{"compound": "bare a-Al2O3", "system": "surface Al atom (bonded to 3 O, and to Cl of the adsorbate; 0.1 Å below the adsorbate-free surface's top heavy atom) beside intact adsorbed TiCl4, surface coverage 0.90 nm⁻²", "method": "r2SCAN ΔSCF on r2SCAN+rVV10 geometries", "remark": "its lab check passed, but had no case like this; one small patch, and a learned potential made the glass; at best metastable, as a reacted form is lower", "XPS chemical shift of Al 2p3/2 from the substrate component [eV]": 0.04, "Al 2p3/2 XPS shift due to initial-state effects, measured from the substrate's own peak [eV]": -0.02, "final-state contribution to the Al 2p3/2 core-level shift relative to the substrate peak [eV]": 0.06}